Computed values

W2SO5 (P4mm) by r²SCAN -> average volume per atom 18.0 Å3/atom